Calculated properties

| Crystal | Space group | Method | Result |
|---|---|---|---|
| KPbF3 | R-3 | PBE0 | atomic volume 20 A^3/atom |
| rubidium hexafluorobismuthate | P63/mmc, No. 194 | DFT-r2SCAN | theoretical density 3.08 g/cc; formation energy with respect to competing phases 34 meV per atom; cohesive energy 3.37 eV per atom |